Crystal	Symmetry	System	Method	E_vac − EF [eV]
rhombohedral CrTa12	R-3m, no. 166	(10-11) slab, t_film = 4.6 Å	HSE	4.07
CaHgSn	-	film, in (10-10) orientation,, thickness ≈ 8 Å	HSE	4.10